Computed values

monoclinic Bi5Sb7 (Cm) | HSE | calculated band gap with spin-orbit coupling 0.00 eV
cubic RuPtGaAl (F-43m) | r²SCAN | calculated band gap with spin-orbit coupling 0.00 eV
GaSn4Se6 (Cc) | HSE | calculated band gap with spin-orbit coupling 0.00 eV
tetragonal Ag12Ga3Sn (P4/mmm) | r²SCAN | calculated band gap with spin-orbit coupling 0.00 eV